Simulation summary

At the r²SCAN level, MgZnSe2 in P3m1 (+2.25% uniaxial strain parallel to [11-20]) shows a lowest optical phonon at the zone centre (negative if imaginary) of 55.69 cm⁻¹.
According to MACE-MPA-0 (machine-learned potential), Ni3Sn2Bi2 in Cm has a lowest optical phonon at the zone centre (negative if imaginary) of 70.75 cm⁻¹.
According to PET-OMAD-S (machine-learned potential), BaPd5 in P6/mmm has a lowest optical phonon at the zone centre (negative if imaginary) of 63.55 cm⁻¹.
At the PET-MAD-S 1.6 (machine-learned potential) level, SrAl4 in I4/mmm ((100) biaxial strain, ε = +1.6%) shows a lowest optical phonon at the zone centre (negative if imaginary) of 85.55 cm⁻¹.
According to rev-vdW-DF2, CdGePSb in R3m has a lowest optical phonon at the zone centre (negative if imaginary) of 29.00 cm⁻¹.
According to PET-OMat-S (machine-learned potential), CsLaSn2S6 in P4/mmm has a lowest optical phonon at the zone centre (negative if imaginary) of -89.71 cm⁻¹.
At the PET-MAD-S 1.6 (machine-learned potential) level, BeHgZn6S8 in P3m1 shows a lowest optical phonon at the zone centre (negative if imaginary) of 23.14 cm⁻¹.
At the MACE-MPA-0 (machine-learned potential) level, ZnHgSeTe in R3m (with the lattice vectors of CdHgSeTe) shows a lowest optical phonon at the zone centre (negative if imaginary) of 38.63 cm⁻¹.
At the PBEsol level, GaAl4As4Bi in R3m shows a lowest optical phonon at the zone centre (negative if imaginary) of 29.80 cm⁻¹.
According to rVV10, GaAs in I4mm (under 1.5 GPa) has a lowest optical phonon at the zone centre (negative if imaginary) of 140.8 cm⁻¹.
According to revPBE, SnCO4 in I-4 has a lowest optical phonon at the zone centre (negative if imaginary) of 157.8 cm⁻¹.
According to rigid-ion Morse (force field), Mg3ZnGe2O8 in R-3m has a lowest optical phonon at the zone centre (negative if imaginary) of 165.6 cm⁻¹.
At the PBEsol+D3(BJ) level, InGaP2 in P3m1 shows a lowest optical phonon at the zone centre (negative if imaginary) of 57.38 cm⁻¹.
At the rigid-ion Morse (force field) level, ZrSiO4 in F-43m (on the lattice of GeSiO4) shows a lowest optical phonon at the zone centre (negative if imaginary) of -397.6 cm⁻¹.
According to r²SCAN+rVV10, WMoS2Te2 in P-6m2 (under 2 GPa) has a lowest optical phonon at the zone centre (negative if imaginary) of 30.56 cm⁻¹.
At the CHGNet 0.3.0 (machine-learned potential) level, GaBAs2 in R3m ((10-10) biaxial strain, ε = +2%) shows a lowest optical phonon at the zone centre (negative if imaginary) of 10.72 cm⁻¹.
According to PBEsol, TiSiC2 in R3m (ε = +1.6% along [0001], all other strain components zero) has a lowest optical phonon at the zone centre (negative if imaginary) of 163.8 cm⁻¹.
According to PET-OMAD-S (machine-learned potential), a sheet of MoReS4 (+0.8% biaxial strain in its plane) has a lowest optical phonon at the zone centre (negative if imaginary) of 98.63 cm⁻¹.
At the r²SCAN level, AuCu3-type YIn3 shows a lowest optical phonon at the zone centre (negative if imaginary) of 90.56 cm⁻¹.
At the PBE level, a two-dimensional structure of WS2 (uniaxial strain of +0.5% in the sheet plane, transverse to the shortest primitive vector) shows a lowest optical phonon at the zone centre (negative if imaginary) of 287.4 cm⁻¹.
At the PET-OMat-S (machine-learned potential) level, Ta5MoN6 in P-6m2 shows a lowest optical phonon at the zone centre (negative if imaginary) of 62.60 cm⁻¹.
At the SevenNet-l3i5 (machine-learned potential) level, Li4SnH4 in I4/m (remark: doubtful: it relaxed to a cell whose proportions differ from the given one's by over 8%) shows a lowest optical phonon at the zone centre (negative if imaginary) of 119.6 cm⁻¹.
According to GFN1-xTB (tight binding), AgCuCl2 in R3m (at 3 GPa) has a lowest optical phonon at the zone centre (negative if imaginary) of 31.59 cm⁻¹.
According to r²SCAN, BiAs in R3m has a lowest optical phonon at the zone centre (negative if imaginary) of 118.8 cm⁻¹.
At the PBEsol level, MgCdS2 in P3m1 (-3% uniaxial strain parallel to [11-20]) shows a lowest optical phonon at the zone centre (negative if imaginary) of 56.42 cm⁻¹, a mean electronic relative permittivity of 5.037 and a long-wavelength refractive index (mean over directions) of 2.244.
According to r²SCAN, L12 NbRu3 in Pm-3m ((001) biaxial strain, ε = -0.8%) has a lowest optical phonon at the zone centre (negative if imaginary) of 137.6 cm⁻¹.
According to PBEsol, K3ClI2 in P-3m1 (biaxially strained by +2.4% in the (11-20) plane, cell otherwise fixed) has a lowest optical phonon at the zone centre (negative if imaginary) of 38.11 cm⁻¹, a mean electronic relative permittivity of 2.741 and a long-wavelength refractive index (mean over directions) of 1.656.
According to r²SCAN, GeSi7 in P-43m (-3.6% biaxial strain in the (001) plane) has a lowest optical phonon at the zone centre (negative if imaginary) of 115.0 cm⁻¹.
According to PET-OMAD-S (machine-learned potential), In4Ga2NSb5 in P3m1 has a lowest optical phonon at the zone centre (negative if imaginary) of 22.51 cm⁻¹.
According to PBE+D3, LiCaGaAs2 in P3m1 ((0001) biaxial strain, ε = -3.6%) has a lowest optical phonon at the zone centre (negative if imaginary) of 85.06 cm⁻¹.
According to MACE-MPA-0 (machine-learned potential), Ni3SnBi in P-6m2 has a lowest optical phonon at the zone centre (negative if imaginary) of 57.47 cm⁻¹.
According to PET-OMat-S (machine-learned potential), CuTi4AlSe8 in F-43m has a lowest optical phonon at the zone centre (negative if imaginary) of 80.88 cm⁻¹.